Computed values

With CCSD(T)//ωB97X-D3(BJ), we obtain for the gas-phase bond fission of FeH(CO)3 yielding Fe(CO)3 + H (remark: not checked against measurements; some of this molecule's thresholds have a large triples correction; spin-contaminated) a bond dissociation energy (BDE) at 0 K of 2.71 eV.

Calculations on gaseous YCl3(NMe3) (name: trichloro(trimethylamine)yttrium) with PBE0-D3(BJ)//ωB97X-D3(BJ) (remark: not checked against measurements) yield a vertical ionization potential of 10.22 eV, an IP_ad (cation is a complex of weakly interacting fragments) of 8.77 eV, an EA_ad of 0.31 eV and a VDE of the anion of 0.83 eV.